compound	symmetry	theory	result
YLi$_2$SbTe$_4$	P2/m	r²SCAN	mean nearest-neighbour (NN) distance of tellurium for a coordination number of 6 3.070 Å
BiYNa$_2$Te$_4$	P2/m	HSE06	mean nearest-neighbour (NN) distance of tellurium for a coordination number of 6 3.188 Å
Lu4N2Te2Se	C2/m	r²SCAN	mean nearest-neighbour (NN) distance of tellurium for a coordination number of 6 3.180 Å
Sn2Ge3Se2Te2S	Cm	GGA-PBEsol	mean nearest-neighbour (NN) distance of tellurium for a coordination number of 6 3.009 Å; mean nearest-neighbour (NN) distance of sulfur for a coordination number of 6 2.862 Å
SnCaSr$_2$Te$_2$Se$_2$	P2/m	r²SCAN	mean nearest-neighbour (NN) distance of tellurium for a coordination number of 6 3.186 Å; mean nearest-neighbour (NN) distance of selenium for a coordination number of 6 3.186 Å
MgCa$_4$Te$_3$S$_2$	Imm2	HSE06	mean nearest-neighbour (NN) distance of tellurium for a coordination number of 6 3.083 Å
Pb6S2TeSe3	Cm	HSE06	mean nearest-neighbour (NN) distance of tellurium for a coordination number of 6 3.194 Å; mean nearest-neighbour (NN) distance of selenium for a coordination number of 6 3.092 Å